Formula & Symmetry & System & Method & Remark & Result & measured \\
\hline
scandium molybdenum tin nitride Sc3MoSn2N2 & P3m1 & - & BEEF-vdW & - & energy of formation -0.9 eV per atom & - \\
Nb2O2IBr3 & P1 & under uniaxial strain of +2% in the [010] direction & rVV10 & - & lowest optical phonon at the zone centre (negative if imaginary) 61.04 cm⁻¹ & - \\
GeSi3C4 & P-4m2 & -3% uniaxial strain along [001] & TASK & - & calculated smallest direct gap 1.927 eV & - \\
Pb4Fe2RuIrSr2 & C222 & - & r2SCAN & doubtful & volume 24 Å³ per atom & - \\
Li3TaSe4 & P-43m & - & HSE06 & - & volume 31 Å³ per atom & - \\
intermetallic NiAu2CuSn2 & Immm & +2.25% axial strain along [001] at fixed cross-section & PET-OMat-S (machine-learned potential) & without LO-TO splitting & top optical phonon 170 cm⁻¹ & - \\
intermetallic Ni2AuCd & P4/mmm & under uniaxial strain of +0.5% in the [100] direction & PBEsol & - & lowest optical phonon at the zone centre (negative if imaginary) 84.21 cm⁻¹ & - \\
Mg5ZnO6 & P4/mmm & +1% biaxial strain in the (001) plane & HSE06 & - & calculated band gap 4.7 eV & - \\
3R-InSe & - & at p = 1.5 GPa & r2SCAN+D3(BJ) & - & lattice constant a 3.982 Å; lattice constant c 24.61 Å; density 5.713 g/cm³; mean distance to the nearest neighbour 2.628 Å; shortest distance from Se to its first shell of neighbours 2.628 Å; longest distance from Se to its first shell of neighbours 2.629 Å & InSe (rhombohedral, R3m) at ambient pressure: a = 4.005, c = 24.96 Å (X-ray diffraction), density 5.53 g/cm³ \\
Sn3S2Se4 & P-3m1 & ε_biax = +1.5% in the (0001) plane & r2SCAN+D3(BJ) & - & lowest optical phonon at the zone centre (negative if imaginary) 19.79 cm⁻¹ & - \\
NbMo2 & P4/mmm & - & PET-OMat-S (machine-learned potential) & - & lowest optical phonon at the zone centre (negative if imaginary) 92.24 cm⁻¹ & - \\
yttrium platinum antimonide YPt6Sb & P4/mmm & - & HSE06 & - & energy of formation -0.7 eV per atom & - \\